{"compound": "beta-Si3N4", "system": "gallium at the silicon position, charge 0, spin 1/2, about Cs symmetry, nucleus: Si with 4 N at 1.69 to 1.75 Å, 4.45 Å from the atom with the most spin, mean of 2 alike", "method": "PBEsol on HSE06 geometries", "remark": "the isotropic part lacks core polarization", "isotropic ²⁹Si hyperfine parameter A_iso [MHz]": 1.54, "²⁹Si dipolar hyperfine coupling T (A∥ = a_iso + 2T) [MHz]": -0.10}
{"compound": "diamond cubic Si", "space_group": "Fd-3m", "system": "Ga on Si's site next to Zn on Si's site, charge 0, spin 1/2, about Cs symmetry, nucleus: Si with 1 Zn at 2.32 Å and 3 Si at 2.33 to 2.36 Å, 4.06 Å from the atom with the most spin", "method": "r2SCAN on HSE06 geometries", "remark": "probably depends on the cell's size; rough, as it's sensitive to the k-mesh; the isotropic part lacks core polarization", "isotropic ²⁹Si hyperfine parameter A_iso [MHz]": 8.32, "²⁹Si dipolar hyperfine coupling T (A∥ = a_iso + 2T) [MHz]": -1.36}
{"compound": "4H-SiC", "system": "titanium interstitial, 4H polytype, charge +1, spin 3/2, about C3v symmetry, nucleus: Si with 4 C at 1.79 to 1.98 Å and 1 Ti at 2.22 Å, 2.22 Å from the atom with the most spin, mean of 3 alike", "method": "HSE06 hybrid DFT", "remark": "the isotropic part lacks core polarization", "isotropic ²⁹Si hyperfine parameter A_iso [MHz]": -2.45, "²⁹Si dipolar hyperfine coupling T (A∥ = a_iso + 2T) [MHz]": -2.36}
{"compound": "quartz (SiO2)", "space_group": "#154", "system": "boron at the silicon position complexed with tin at the silicon position, charge 0, spin 1/2, about C1 symmetry, nucleus: Si with 4 O at 1.60 to 1.65 Å, 3.11 Å from the atom with the most spin", "method": "PBEsol on HSE06 geometries", "remark": "the isotropic part lacks core polarization", "isotropic ²⁹Si hyperfine parameter A_iso [MHz]": 13.4, "²⁹Si dipolar hyperfine coupling T (A∥ = a_iso + 2T) [MHz]": -0.66}